Calculated properties

When a top In atom (originally bonded to 5 O) carrying 2 dmae (the surface has 2 H on its O atoms; dmae = 2-dimethylaminoethoxide) on pristine bixbyite In₂O₃(111) surface (cell area 1.78 nm²) is calculated with r2SCAN+rVV10 (remark: a state may be metastable), the In Bader charge is 1.90 e, the total ligand charge from Bader analysis is -1.22 e, the outward displacement of the In atom is 0.05 angstrom, the shortest surface bond of the In atom is 2.07 angstrom and the number of remaining In–surface bonds is 3.
We ran r2SCAN on an In_Ge center in tetragonal GeO₂ and found that its QTAIM charge of the In atom with the defect in the -1 charge state is 2.07 e.
We ran r2SCAN+rVV10 on a top In atom (originally bonded to 6 F) carrying 1 H (the surface has 1 F fewer) on InF₃(011̄2) (cell area 1.17 nm²) (remark: a state may be metastable) and found that its In Bader charge is 2.10 e, its outward displacement of the In atom is -0.04 angstrom, its shortest surface bond of the In atom is 2.07 angstrom and its number of remaining In–surface bonds is 5.
We ran r2SCAN on an In_Te center in α-TeO₂ (remark: this charge state isn't settled) and found that its QTAIM charge of the In atom with the defect in the +1 charge state is 2.04 e.